Calculated properties

formula; symmetry; case; theory; remark; result
rubidium manganese selenide (Rb2MnSe2); Ibam; -; HSEsol; not the ground state; "computed largest gap near E_F 2.418 eV; computed E_gap (HOMO-LUMO) 2.418 eV; largest local magnetic moment (spin contribution) 4.519 Bohr magnetons"
magnesium zinc oxide (MgZn7O8); Cm; neutral missing O atom (VO) (site 8 of 8), 32 atoms per supercell; HSE; -; "computed largest gap near E_F 2.483 eV; computed E_gap (HOMO-LUMO) 2.483 eV"
zirconium hafnium sulfide (ZrHf2S6); P-31m; -; SevenNet-0+D3(BJ) (machine-learned potential); -; formation enthalpy -1.7 eV/atom
samarium oxybromide (100); P4/nmm; 3.9 Å slab; PBEsol+SOC; -; γ_surf 0.5 J/m^2
AlKO4Si; I-4; neutral interstitial Si (Si(i)), supercell size: 28 atoms, reference: pure elements; GGA-PBEsol; -; ΔE_f 4.4 eV
Bi2InSb3Te9; P3m1; neutral missing Te atom (VTe) (site 4 of 9), supercell size: 45 atoms, reference: pure elements; r2SCAN+rVV10; -; ΔE_f 1.9 eV
VNi5; C2/m; (110) surface, 6.3 Å film; GGA-PBEsol; -; electron work function 4.9 eV
Ba2Br3I3Pb; P-62m; -; GGA-PBEsol; -; elastic Debye temperature θ_D 164.3 K